Simulation summary

Formula  Case  Theory  Remark  Result
hydrolysis of the Sn–O bond in the SnO2 cluster model Sn(OH)3-OSn(OH)3 by H2O in aqueous solution  +3 explicit H2O, pure H2O, hydrolysis  ωB97M-V/SMD//B3LYP-D4  this method missed its lab check; the change with temperature is unreliable; the metal has fewer neighbors than in many solids, so may react far more easily than its film; the metal may hold too few waters; ωB97M-V's barriers on metals are below measured ones; forms with a further bridge, which can be much lower, were left out  Gibbs energy of activation at 80 °C taken as the largest increase from the reactants or any preceding minimum 46.2 kJ/mol; log10 of the Eyring rate constant per bond (s⁻¹) in pure water at 80 °C 6.0; Gibbs energy of activation at 160 °C taken as the largest increase from the reactants or any preceding minimum 47.7 kJ/mol; log10 of the Eyring rate constant per bond (s⁻¹) in pure water at 160 °C 7.2
the bcc Mo(110) / 6 atomic planes of Ta-terminated anti-CdI2-type Ta2N(0001) / bcc Mo(110) junction  listed from the bottom up, matched at 9:8:9 surface cells, strained by up to 2.5%, close-packed rows parallel  r2SCAN + Landauer transport  this method missed its lab check on sharp joins of pure metals; an idealized interface  specific resistance 2.11 fΩ m²; average electron reflection coefficient 70.7 %; G/A (Landauer) 0.3359 ×10¹⁵ S/m²
MoS2 monolayer on a polar single-layer α-In2Se3 substrate  √7×√7 on 2×2 cells, rotated by 19°, the polar layer strained to fit, the polar layer's dipole away from MoS2, which lies on its sixfold side  rev-vdW-DF2 with spin-orbit coupling  not checked against measurements  calculated VBM–CBM gap 0.3 eV
aqueous reaction in which water splits the Si-O bond of Si(OH)3-OPO(OH)2 (a molecular model of phosphosilicate glass)  in neat water with 3 additional explicit waters, associative route  ωB97M-V/SMD//B3LYP-D4  this method missed its lab check  electronic energy of the product complex relative to the isolated reactants -75.6 kJ/mol
wurtzite-type GaN with scandium substituted on 33.3% of the cation sites  (0001) thin film under +2% biaxial strain, one quasirandom Ga32Sc16N48 supercell, monodomain state  r2SCAN meta-GGA  the same calculation in r2SCAN+rVV10 missed its lab check  out-of-plane d33,f of a substrate-clamped film 12.20 pm/V
POCl3 on the hydroxylated (0001) face of alpha-phase Al2O3 bearing 15.3 bridging OH nm⁻²  undissociated, 0.73 molecules/nm²  r2SCAN+rVV10 in VASP  not checked against measurements  E_ads (negative for stable adsorption) -0.58 eV
a Si vacancy with added H near the interface of SiO2 on Si(001) (model 3)  3.4 Å into the Si from interface 1  HISS  one site in one model; one charge is only metastable; includes a wider rearrangement of the stack; the same calculation in HSE06 missed its lab check  ε(-1/-2) − E_VBM, Si 1.76 eV
reaction SiBrI(g) + e⁻ → SiBr(g) + I⁻(g)  -  r2SCAN-D4//ωB97X-D3(BJ)  not checked against measurements  thermochemical threshold E_th(0 K) -0.08 eV
non-crystalline Ga-Zn oxide of metal composition Ga:Zn = 1:2  O atom (bonded to 2 Ga and 2 Zn at 1.87 to 2.01 Å), defect-free, melt-quenched sample 2  HSE06 on r2SCAN geometries  such values missed their lab check; a learned potential made the glass  oxygen-17 quadrupolar coupling C_Q 2.48 MHz
the reaction IrF2* + H* → IrF* + HF* on Si-terminated IrSi(011) (axes b < a < c)  -  harmonic transition-state theory on r2SCAN+rVV10//rev-vdW-DF2  the same calculation in rev-vdW-DF2 missed its lab check on barriers; an earlier saddle may be higher  log10 of the forward rate constant in s⁻¹ at 200 °C, per site at unit coverages 9.5; log10 of the forward rate constant in s⁻¹ at 300 °C, per site at unit coverages 10.0; log10 of the forward rate constant in s⁻¹ at 400 °C, per site at unit coverages 10.4; log10 of the reverse rate coefficient in s⁻¹ per surface site at 300 °C, for unit coverages of the reacting species 9.2
an intermediate of the gas-phase addition WOCl4 + BH3 → WH(BH2O)Cl4  singlet, with both the old and the new bonds  PBE0-D3(BJ)//ωB97X-D3(BJ)  not checked against measurements  ΔH(298 K) relative to separated reactants -63.6 kJ/mol
gas-phase ligand-exchange reaction SiCl4 + SiH3N(CH3)2 → SiCl3N(CH3)2 + SiH3Cl  -  ωB97M-V//ωB97X-D3(BJ)  not checked against measurements  H(products) − H(reactants) at 298 K -31.7 kJ/mol; reaction Gibbs free energy (T = 100 °C, p = 1 bar) -34.0 kJ/mol; reaction Gibbs free energy (T = 200 °C, p = 1 bar) -34.1 kJ/mol; reaction Gibbs free energy (T = 300 °C, p = 1 bar) -34.1 kJ/mol; reaction Gibbs free energy (T = 400 °C, p = 1 bar) -34.0 kJ/mol
elementary step RuCl2(CO)3* + AlCl2* → RuCl(CO)3* + AlCl3* on Al-terminated RuAl(100)  -  harmonic transition-state theory on rev-vdW-DF2  this method missed its lab check on barriers; no saddle, as the path falls straight to the products  log10 of the forward rate constant in s⁻¹ at 200 °C, per site at unit coverages 11.9; log10 of the forward rate constant in s⁻¹ at 300 °C, per site at unit coverages 12.0; log10 of the forward rate constant in s⁻¹ at 400 °C, per site at unit coverages 12.0; log10 of the reverse rate coefficient in s⁻¹ per surface site at 300 °C, for unit coverages of the reacting species 2.2
a-InGaZnO4 (cooling rate 3 K/ps)  Zn atom (bonded to 4 O at 1.93 to 2.05 Å), defect-free, melt-quenched sample 3  HSE06 on r2SCAN geometries  such values missed their lab check; a learned potential made the glass  ⁶⁷Zn quadrupolar coupling constant C_Q 29.1 MHz
wurtzite GaN co-doped with Ca (16.7% of cation sites) and Ti (16.7% of cation sites)  fully relaxed Ga32Ca8Ti8N48 supercell, one special quasi-random structure  GGA-PBEsol  not checked against measurements  longitudinal bulk acoustic wave velocity along the c axis, open circuit 6.87 km/s
clean Co(0001) surface  etch step HF(g) → F (on 3 Co) + H (on 3 Co) (HF breaking its H-F bond), cell area 0.84 nm²  r2SCAN+rVV10  -  r(F-H) at the TS, bond broken 1.34 Å; minimum possible magnitude of the TS imaginary frequency 1053 cm⁻¹
clean Ru(0001) surface  reaction RuO4 → RuO3* + O* at a full inhibitor layer of hexanethiol (bound by HexSH → C6H13S* + ½ H2; 5.7 per nm²), supercell area of 1.57 nm²  rev-vdW-DF2//r2SCAN+rVV10  not checked against measurements; other bonds change too; the inhibitors move aside, over an unknown barrier  energy of the adsorbed products relative to the separated reactants -2.88 eV
fcc Cu(001)/Rh(001) bimetal junction with fcc Rh  listed from the bottom up, coherent, strained by up to 3.1%, close-packed rows parallel  r2SCAN meta-GGA  an idealized interface  Cu–Rh interlayer distance (Cu below, Rh above) 1.88 Å; shortest Cu-Rh nearest-neighbor distance across the Rh-on-Cu interface 2.63 Å
PF3 adsorbed on Rh(111)  -  detailed balance with unit sticking on r2SCAN+rVV10//rev-vdW-DF2  the same calculation in rev-vdW-DF2 missed its lab check on binding energies; the slab's lower magnetic state isn't used  log10 of the desorption rate constant in s⁻¹ at 200 °C -6.7; log10 of the desorption rate constant in s⁻¹ at 300 °C -2.7; log10 of the desorption rate constant in s⁻¹ at 400 °C 0.1
aniline adsorbed on fluorinated β-Ga2O3(010), with 2.9 terminal F and 8.7 bridging F per nm²  undissociated, 0.73 molecules/nm²  r2SCAN+rVV10  the surface is metastable, as it has a lower form; a bond of the surface opens  net charge of the adsorbed species by Bader partitioning 0.26 e; vacuum-level change caused by the adsorbate -0.63 eV
hydrogen interstitial (H_i) in amorphous In-Ga oxide with In:Ga = 1:2  S8 (180-atom structural model)  HISS + transition-state theory with r2SCAN prefactors  a learned potential made the glass; the activation energy is too high, to judge by measurements; the highest saddle's energy is only estimated  activation energy E_a for diffusion of the defect with charge +1 between 100 and 400 °C 2.00 eV; log10 of the pre-exponential factor of the diffusion coefficient in cm²/s, q = +1, from 100 to 400 °C 0.0
a-SiOₓ (x = 1.5, Si44O66 model)  one H2O molecule, at the bottleneck of one simulation cell, within a ring of 7 Si and 5 O, centered 2.29 Å from the nearest atom of the unperturbed glass, shortest contact H···O 1.67 Å  r2SCAN+rVV10  the glass is a bond-switching model  length of the jump through the saddle point 2.9 Å; max net atomic shift over the hop (glass atoms only) 0.3 Å; E_m of that single hop from its higher-energy site (coarser settings) 0.05 eV; activation energy for that single hop out of the deeper well (coarser computational settings) 0.72 eV
gaseous RuS2  name: ruthenium disulfide  ωB97M-V//ωB97X-D3(BJ)  not checked against measurements; the double hybrid and the other functionals disagree; a ground state's spin is unsure  vertical ionization potential 8.73 eV
two-atom system of uncharged Pd and Bi in free space  lowest-lying state found, measured from the free-atom dissociation limit  scalar-relativistic Hartree-Fock  not checked against measurements  interatomic potential at 0.9 Å 519.2 eV; interatomic potential at 1 Å 331.4 eV; interatomic potential at 1.1 Å 216.3 eV
otherwise H-covered Si(001)-2×1, with its top two layers of Ge  reaction Cl* + H* → HCl(g) (recombinative desorption) at neighbouring atoms of two dimers in one row (Ge-Cl and Ge-H), surface supercell of 2.36 nm²  RPBE//r2SCAN+rVV10  not checked against measurements  reaction energy ΔE_r to the isolated products 1.70 eV; reaction energy to the adsorbed products, before desorption 1.69 eV; energy required to desorb the gaseous product 0.00 eV
gaseous ScMe2(OH)  name: hydroxodimethylscandium  binary-encounter-Bethe (BEB) theory on Hartree-Fock orbitals with an ωB97M-V threshold  not checked against measurements; Hartree-Fock's electronic state may differ from DFT's  total ionisation cross section σ_ion for 10 eV electrons 0.197 Å²; total ionisation cross section σ_ion for 12 eV electrons 0.756 Å²; total ionisation cross section σ_ion for 15 eV electrons 2.02 Å²; total ionisation cross section σ_ion for 20 eV electrons 4.79 Å²; total ionisation cross section σ_ion for 30 eV electrons 8.43 Å²; total ionisation cross section σ_ion for 50 eV electrons 11.3 Å²
the gas-phase reaction Os(PF3)5 → Os(PF3)4 + PF3  -  a collision-limit estimate on CCSD(T)//PBE0-D3(BJ)  not checked against measurements  upper-limit estimate of log10(k_∞ / s⁻¹) at T = 200 °C -3.3; upper-limit estimate of log10(k_∞ / s⁻¹) at T = 300 °C 0.7; upper-limit estimate of log10(k_∞ / s⁻¹) at T = 400 °C 3.5
free-standing (001) slab of polar orthorhombic (Pca21) ZrO2 with 7 cation layers  polar axis [001], no adsorbates, faces labeled by the initial (as-cut) polarization direction  r2SCAN+rVV10  not checked against measurements  parent-crystal ΔE vs. bulk monoclinic (P21/c) 34.8 meV per cation
CHC adsorbed at the Ni-terminated (100) face of δ-Ni2Si, with axes b < a < c  -  RPBE//rev-vdW-DF2  the same calculation in rev-vdW-DF2 missed its lab check  formation energy referenced to gas-phase CH4 and H2 3.79 eV
amorphous HfSiO4  reaction Si-O + H2 → Si-H + H-O of one molecule with one Si-O bond, at one 1.6 Å bond picked for a low product, with the attacked Si bonded to 4 O, and the leaving O to 2 Si at an angle of 130° to the bond  r2SCAN+rVV10  this method missed its lab check on reaction energies; a learned potential made the glass; the search is unsure in glasses with a metal; the attacked bond doesn't fully break  ΔE_rxn (vs. free molecule + empty glass, negative = favourable) 0.20 eV
the gas-phase reaction InH2Et → InHEt + H  -  CCSD(T)//PBE0-D3(BJ)  not checked against measurements  bond dissociation energy at 298 K (as an enthalpy) 297.7 kJ/mol
TaN(001)–amorphous Al2O3–TaN(001) junction with O added at an areal density of 4.8 nm⁻²  N atom (bonded to 5 Ta at 2.07 to 2.34 Å; 2.3 Å from the defect's centre; 4.0 Å into the electrode from the electrode's outer plane) at interstitial O (3.3 Å into the electrode from the electrode's outer plane) in a stack  LAK ΔSCF on r2SCAN geometries  atoms' shifts narrowly missed their lab check; one small model of the interface; the stack has a lower, rebuilt form; includes a wider rearrangement of the stack  ΔE_B(N 1s) relative to the same atom in the defect-free system -1.12 eV